DFT results

HgMg₃S₂Te₂ in P3m1 | r2SCAN | harmonic average of the effective mass of holes over crystal directions: 0.296 m₀
Mg₂SiGeSb₄ in I4̄ | AM05 | harmonic average of the effective mass of holes over crystal directions: 0.120 m₀ | modulus of rigidity (Hill average): 19.00 GPa | isotropic Young's modulus in the Voigt–Reuss–Hill (VRH) scheme: 49.79 GPa | maximum zone-centre phonon frequency ω_max of the modelled cell: 329.0 cm^-1 | energy relative to the composition-weighted average of MgGeSb₂ and MgSiSb₂ in their I4̄2d forms: -0.456 meV per atom | νH: 0.310
Ca₄SnPbTe₆ in C2/m | r2SCAN+rVV10 | harmonic average of the effective mass of holes over crystal directions: 0.215 m₀
Ga₅P₄As in R3m | PBEsol | harmonic average of the effective mass of holes over crystal directions: 0.197 m₀
CsMg₄P₃ in P4/mmm | LDA | harmonic average of the effective mass of holes over crystal directions: 0.583 m₀
HfZrPtS₆ in P3m1 | rVV10 | harmonic average of the effective mass of holes over crystal directions: 0.858 m₀ | modulus of rigidity (Hill average): 27.89 GPa | isotropic Young's modulus in the Voigt–Reuss–Hill (VRH) scheme: 68.94 GPa | C11: 148.8 GPa | C12: 34.49 GPa
Ga₂Al₅As₅Sb₂ in R3m | PBEsol (remark: doubtful: the gap is so narrow that the bands may be inverted) | harmonic average of the effective mass of holes over crystal directions: 0.162 m₀
In2AlP2As in I-4m2 | PBEsol | harmonic average of the effective mass of holes over crystal directions: 0.158 m₀ | modulus of rigidity (Hill average): 33.54 GPa | isotropic Young's modulus in the Voigt–Reuss–Hill (VRH) scheme: 86.59 GPa | C11: 122.8 GPa | C12: 32.13 GPa
Lu₃AuO₆ in P1̄ | r2SCAN+rVV10 (remark: doubtful) | harmonic average of the effective mass of holes over crystal directions: 1.608 m₀
RbHgScF6 in P312 | r2SCAN (remark: doubtful) | harmonic average of the effective mass of holes over crystal directions: 6.878 m₀
LiInO2 in I41/amd | MS2 | harmonic average of the effective mass of holes over crystal directions: 0.889 m₀
Fr2KScI6 in Fm-3m | r2SCAN (remark: doubtful) | harmonic average of the effective mass of holes over crystal directions: 1.247 m₀